First-principles data

[r²SCAN+rVV10//rev-vdW-DF2] Mo(N(CH3)2)4* → Mo(CH3NCH2)(N(CH3)2)3* + H* on C-precovered Mo(110) (9.1 C/nm²), supercell area of 1.75 nm² (remark: this method puts whole depositions too far uphill; the surface itself rearranges; the layer rearranges into a lower form than its reference; it may split as it lands; the layer has a lower arrangement that the search missed; may include a further rebuilding of the surface): surface reaction energy ΔE, each adsorbate in its own cell = -0.53 eV
[optB88-vdW//r²SCAN+rVV10] bare Ru(0001), reaction HfCp(NMe2)3 → Hf(C5H5)(NMe2)2* + NMe2* (HfCp(NMe2)3 = (cyclopentadienyl)tris(dimethylamido)hafnium) at a full inhibitor layer of ethanol (bound by EtOH → C2H5O* + ½ H2; 5.7 per nm²), 1.57 nm² cell (remark: not checked against measurements; a product has no bond to the surface, and might desorb; includes a rearrangement of the surface; the inhibitors move aside, over an unknown barrier): reaction energy from the separated reactants to the adsorbed products = -1.01 eV
[r²SCAN+rVV10] OH-terminated amorphous SiO2 (4.1 OH nm⁻²), reaction Ru(tmm)(CO)3 → Ru(tmm)(CO)2* + CO (Ru(tmm)(CO)3 = tricarbonyl(trimethylenemethane)ruthenium) at a full inhibitor layer of 2,2,6,6-tetramethyl-3,5-heptanedione (enol) (bound by Hthd + OH* → C11H19O2* + H2O; 1.4 per nm²), surface cell area 1.45 nm² (remark: not checked against measurements; one patch of a glass that a learned potential made; the reference layer relaxed to a lower form; the slab has a lower form): reaction energy from the separated reactants to the adsorbed products = 1.22 eV